compound  symmetry  system  method  remark  result
beta-N4Si3  -  P on the N site, most favourable atomic arrangement for each defect charge  r2SCAN  not checked against measurements  charge-state +2 relaxation volume, Fermi level pinned to the valence band edge 12.8 Å³; defect relaxation volume in charge state +2 at EF = E_CBM 17.4 Å³; linear strain dependence of the formation energy under in-plane biaxial tension on (001), defect charge +2, Fermi level pinned at the valence band edge -596 meV/%; slope of defect formation energy vs. tensile strain, uniaxial stress along [100], charge +2, Fermi level at the valence band edge -172 meV/%
3C-CSi  No. 216  Si-site vacancy, most favourable atomic arrangement for each defect charge  HSE06  the same atoms are lower as another defect; not checked against measurements  charge-state +1 relaxation volume, Fermi level pinned to the valence band edge 3.4 Å³; defect relaxation volume in charge state +1 at EF = E_CBM 3.0 Å³; minimum dE_f/dε over defect orientations for biaxial tensile strain in the (001) plane, q = +1, EF at the VBM -77 meV/%; (dE_f/dε_∥)_max over orientations, (001) biaxial strain, tension positive, q = +1, EF = E_VBM -61 meV/%; lowest slope of formation energy vs. tensile strain among defect orientations, uniaxial stress along [110], charge +1, Fermi level at the valence band maximum -63 meV/%; max. dE_f/dε over orientations (uniaxial stress ∥ [110], tensile ε > 0, q = +1, EF = E_VBM) -18 meV/%
AlN  -  As on the Al site, most favourable atomic arrangement for each defect charge  DD-r²SCAN  not checked against measurements  relaxation volume in charge state 0 7.1 Å³; slope of the defect formation energy versus biaxial strain in the (001) plane (tensile positive) for charge state 0 -4 meV/%; strain coefficient of the formation energy for uniaxial stress along [100], tension positive, charge state q = 0 -1 meV/%
monoclinic HfO2  -  F at an interstitial site, most favourable atomic arrangement for each defect charge  DD-r²SCAN  not checked against measurements  charge-state -1 relaxation volume, Fermi level pinned to the valence band edge 4.1 Å³; defect relaxation volume in charge state -1 at EF = E_CBM 2.9 Å³; linear strain dependence of the formation energy under in-plane biaxial tension on (001), defect charge -1, Fermi level pinned at the valence band edge 4 meV/%; slope of defect formation energy vs. tensile strain, uniaxial stress along [100], charge -1, Fermi level at the valence band edge -23 meV/%
Si  -  Cu at an interstitial site, most favourable atomic arrangement for each defect charge  r2SCAN  -  relaxation volume in charge state 0 4.1 Å³; slope of the defect formation energy versus biaxial strain in the (001) plane (tensile positive) for charge state 0 -31 meV/%; strain coefficient of the formation energy for uniaxial stress along [110], tension positive, charge state q = 0 -15 meV/%
bixbyite In2O3  Ia-3  interstitial Mn, in the lowest form on its migration path  PBEsol  not checked against measurements  charge-state +2 relaxation volume, Fermi level pinned to the valence band edge 10.7 Å³; defect relaxation volume in charge state +2 at EF = E_CBM 21.3 Å³
Al3Zr  No. 139  Cl on the Al site, Al on 4c sites, Al3Zr prototype (D0_23)  r2SCAN  -  relaxation volume V_rel calculated with a supercell of 200 lattice sites 5.8 Å³; separation between the defect atom and its nearest Al neighbour 2.65 Å; off-centre displacement of the Cl defect atom from its site 0.51 Å; Bader charge on the Cl point-defect atom -0.99 e
hexagonal La2O3  P-3m1  Y on La's site next to a vacancy of La, in the lowest form on its migration path  PBEsol  a rival form or path lies close; not checked against measurements  charge-state -3 relaxation volume, Fermi level pinned to the valence band edge 3.6 Å³; defect relaxation volume in charge state -3 at EF = E_CBM 2.6 Å³
InGaZnO4  P2/m  Si on Ga's site next to a vacancy of Zn, with its cations ordered, in its lowest form at each charge  HSE06  not checked against measurements  charge-state -1 relaxation volume, Fermi level pinned to the valence band edge -3.2 Å³; defect relaxation volume in charge state -1 at EF = E_CBM -6.9 Å³; linear strain dependence of the formation energy under in-plane biaxial tension on (001), defect charge -1, Fermi level pinned at the valence band edge 18 meV/%; slope of defect formation energy vs. tensile strain, uniaxial stress along [100], charge -1, Fermi level at the valence band edge -18 meV/%
Rh  Fm-3m  Li on Rh's site  r2SCAN  -  relaxation volume V_rel calculated with a supercell of 216 lattice sites -2.0 Å³; separation between the defect atom and its nearest Rh neighbour 2.68 Å; Bader charge on the Li point-defect atom 0.85 e
alpha-quartz SiO2  P3221  interstitial Na, in its lowest form at each charge  r2SCAN  not checked against measurements  charge-state +1 relaxation volume, Fermi level pinned to the valence band edge 14.8 Å³; defect relaxation volume in charge state +1 at EF = E_CBM 29.7 Å³; linear strain dependence of the formation energy under in-plane biaxial tension on (001), defect charge +1, Fermi level pinned at the valence band edge -85 meV/%; lowest slope of formation energy vs. tensile strain among defect orientations, uniaxial stress along [100], charge +1, Fermi level at the valence band maximum -58 meV/%; max. dE_f/dε over orientations (uniaxial stress ∥ [100], tensile ε > 0, q = +1, EF = E_VBM) 9 meV/%
tetragonal rutile O2Sn  -  H at an interstitial site next to a Sn-site vacancy, most favourable atomic arrangement for each defect charge  HSE06  not checked against measurements  charge-state -3 relaxation volume, Fermi level pinned to the valence band edge 8.4 Å³; defect relaxation volume in charge state -3 at EF = E_CBM -18.1 Å³; linear strain dependence of the formation energy under in-plane biaxial tension on (001), defect charge -3, Fermi level pinned at the valence band edge -182 meV/%; slope of defect formation energy vs. tensile strain, uniaxial stress along [100], charge -3, Fermi level at the valence band edge -38 meV/%
cubic diamond (C)  -  substitutional Nb, most favourable atomic arrangement for each defect charge  DD-r²SCAN  -  relaxation volume in charge state 0 15.3 Å³; biaxial strain coefficient of the defect formation energy ((001) plane, tensile positive), lowest value over all orientations, charge state 0 -838 meV/%; (dE_f/dε_∥)_max over orientations, (001) biaxial strain, tension positive, q = 0 -717 meV/%; minimum ∂E_form/∂ε over orientations, uniaxial tension along [110] with lateral relaxation, charge state 0 -415 meV/%; dE_f/dε for uniaxial stress ∥ [110] (ε > 0 in tension, q = 0, max. over orientations) -355 meV/%
AlNb3  No. 223  C at an interstitial site  r2SCAN  the lattice has imaginary phonons in one or more functionals; may depend on the cell's size  relaxation volume V_rel calculated with a supercell of 216 lattice sites 8.1 Å³; separation between the defect atom and its nearest Al neighbour 1.91 Å; Bader charge on the C point-defect atom -2.11 e
AsGa  -  N on the As site, most favourable atomic arrangement for each defect charge  DD-r²SCAN  -  relaxation volume in charge state 0 -29.3 Å³; slope of the defect formation energy versus biaxial strain in the (001) plane (tensile positive) for charge state 0 157 meV/%; strain coefficient of the formation energy for uniaxial stress along [110], tension positive, charge state q = 0 77 meV/%
HfO4Zr  No. 7  N on the O site next to F on the O site, chemically ordered alloy, most stable configuration at every charge state  r2SCAN  not checked against measurements  charge-state -1 relaxation volume, Fermi level pinned to the valence band edge 4.9 Å³; defect relaxation volume in charge state -1 at EF = E_CBM 2.8 Å³